Simulation summary

According to RPA@r2SCAN, TaZnIn2 intermetallic (P4/mmm) has an E_f of 0.2 eV atom⁻¹.

According to DFT (r2SCAN), ordered Cd0.25Zn0.75Se (P-4m2) has an E_f of -0.8 eV atom⁻¹.

According to optB88-vdW, Hf2Zr2Se7Te (Cm) (remark: doubtful: it includes the strain energy of another functional's geometry) has an E_f of -1.4 eV atom⁻¹.

At the hybrid DFT (HSE06) level, La2FeGaC (P4/mmm) (remark: doubtful) shows an E_f of -0.3 eV atom⁻¹.

According to DFT (r2SCAN), VW5Sn2 (P-4m2) has an E_f of 0.3 eV atom⁻¹.

According to BEEF-vdW, ordered Zr0.75Ti0.25O2 (Cmmm) has an E_f of -3.3 eV atom⁻¹.

According to DFT (PBEsol), FeCoPtNi intermetallic (Pmmm) has an E_f of -0.1 eV atom⁻¹.

According to rev-vdW-DF2, Hf3SSe2Te3 (P3m1) has an E_f of -1.1 eV atom⁻¹.

At the PET-OMat-S (machine-learned potential) level, the lanthanum scandium phosphide LaScP2 (R-3m) shows an E_f of -1.5 eV atom⁻¹.

According to vdW-DF2, the strontium lead oxide Sr3Pb2O7 (I4/mmm) (remark: doubtful: it includes the strain energy of another functional's geometry) has an E_f of -2.1 eV atom⁻¹.

According to r2SCAN+D3(BJ), Y2Bi2Te3S3 (Pm) has an E_f of -1.2 eV atom⁻¹.

According to DFT (PBEsol), Rh8Au intermetallic (I4/mmm) has an E_f of 0.1 eV atom⁻¹.

At the DFT (LDA) level, SrCaZnS3 (Cmcm) (remark: doubtful: it includes the strain energy of another functional's geometry) shows an E_f of -1.8 eV atom⁻¹.

At the hybrid DFT (HSE06) level, SnGeIn2O5 (P3m1) (remark: doubtful: it includes the strain energy of another functional's geometry) shows an E_f of -1.0 eV atom⁻¹.

At the WC level, K2TlPO4 (Imm2) shows an E_f of -2.0 eV atom⁻¹.

According to DFT (r2SCAN), TaGa2SbO8 (Cmmm) has an E_f of -2.2 eV atom⁻¹.

At the LAK level, Ta3MoCo3Al intermetallic (P-6m2) (remark: doubtful: it includes the strain energy of another functional's geometry) shows an E_f of 0.4 eV atom⁻¹.

According to MS-B86bl, Nb3TiC2N2 (P3m1) (remark: doubtful: it includes the strain energy of another functional's geometry) has an E_f of -0.9 eV atom⁻¹.

According to DFT (r2SCAN), hexagonal NiSe (P63/mmc) has an E_f of -0.3 eV atom⁻¹. When NiSe (phase not stated) is measured, the formation enthalpy is -14.1 kcal/mol (298 K).

According to MACE-MPA-0 (machine-learned potential), Ta3HgN (Cmcm) has an E_f of -0.3 eV atom⁻¹.

At the RPA@r2SCAN level, InGeSb (R3m) (remark: doubtful: it includes the strain energy of another functional's geometry) shows an E_f of 0.2 eV atom⁻¹.

At the MACE-MPA-0 (machine-learned potential) level, GaB4N2P3 (R3m) (remark: doubtful: it includes the strain energy of another functional's geometry) shows an E_f of -0.2 eV atom⁻¹.

At the PET-OMat-S (machine-learned potential) level, Zn4MgSSe4 (R3m) shows an E_f of -0.8 eV atom⁻¹.

According to hybrid DFT (HSE06), CoAu2In2 (P3m1) (remark: doubtful) has an E_f of -0.2 eV atom⁻¹.